Within r²SCAN, the (10-10) surface of Ba2Ag3In6 (space group P-62m) (14.9 Å film) is found to have an electron work function of 3.0 eV.
Within LDA, a (010) film of IrRhAl4 (about 7 Å thick (on the ordered crystal's own axes), with Ni for the outermost Al) is found to have an electron work function of 4.6 eV.
the orthorhombic ruthenium diboride (1 0 0) surface (slab thickness = 18.5 Å) was studied in r2SCAN+SOC, where its electron work function equals 5.0 eV.
Within r²SCAN, the (0 0 1) surface of cubic PuB<sub>12</sub> (plutonium dodecaboride) (space group Fm-3m) (slab thickness = 11.1 Å) is found to have an electron work function of 5.3 eV.
A (100)-oriented slab of Au<sub>4</sub>BaSr (film thickness ca. 7 Å, Miller–Bravais indices {11-20} in the hexagonal parent, Ag substitution at the outermost Au positions) was studied in PBEsol, where its electron work function equals 3.4 eV.
Within PBEsol, the (100) surface of LaIrAuGa2 (space group P4/nmm) (8.6 Å film) is found to have an electron work function of 3.7 eV.
the monoclinic GePtZr<sub>2</sub> (0 1 0) surface (space group P2<sub>1</sub>/m) (slab thickness = 3.9 Å) was studied in r2SCAN+SOC, where its electron work function equals 3.8 eV.
Within PBEsol, the tetragonal BaPt<sub>2</sub>Zn<sub>4</sub> (1 0 0) surface (space group P4<sub>2</sub>/mnm) (slab thickness = 11.8 Å) is found to have an electron work function of 3.9 eV.